Calculated properties

trigonal AuCu₂Sn₃ [P-3m1], (10-10) face, 10.9 Å film
functional: PET-MAD-S 1.6 (machine-learned potential)
surface energy γ: 0.84 J/m2

MgAg3Ga3 [R-3m], (10-11) surface, 12.6 Å film
functional: HSEsol
remark: doubtful: it includes the strain energy of another functional's geometry
surface energy γ: 0.62 J/m2

NbVO5 [P21/m], (010) surface, 5.5 Å film
functional: CHGNet 0.3.0 (machine-learned potential)
surface energy γ: 0.32 J/m2

rhombohedral CrB₂ [R-3m], (11-20) face, 7.2 Å film
functional: GGA-PBEsol
surface energy γ: 3.66 J/m2